Simulation summary

half-Heusler LiCdP
functional: r2SCAN
ΔH<sub>f</sub>: -0.58 eV atom⁻¹